Calculations on an O atom (bonded to 1 In and 3 Ga; 2.31 Å from the defect) at an O vacancy (charge +2; the missing O was bonded to 1 In and 2 Ga; nearest metals Ga at 2.1 Å, Ga at 2.3 Å, In at 2.4 Å, Ga at 3.1 Å and Ga at 3.2 Å) in amorphous indium-gallium oxide (1:5 In:Ga) with LAK on r²SCAN geometries (remark: such values missed their lab check; a learned potential made the glass; includes a lasting rearrangement of the glass) yield a ¹⁷O NMR quadrupolar coupling parameter C_Q of 4.30 MHz. Calculations on the decomposition of adsorbed BH2N(C(CH3)(NCH(CH3)2))(CH(CH3)2) to adsorbed N,N'-diisopropylacetamidinate and adsorbed BH2 on Cu(111) (iPr-amd: N,N'-diisopropylacetamidinate) with harmonic transition-state theory on r²SCAN+rVV10//rev-vdW-DF2 (remark: the same calculation in rev-vdW-DF2 missed its lab check on barriers) yield a log10 of the reactive uptake coefficient per gas-surface collision at T = 300 °C of -2.0.